First-principles data

| Formula | Space group | Case | Theory | min. optical phonon freq. at Γ (imag. as negative) [cm⁻¹] |
|---|---|---|---|---|
| PbSrP | P4/nmm | pressure: 4.5 GPa | optB88-vdW | 37.03 |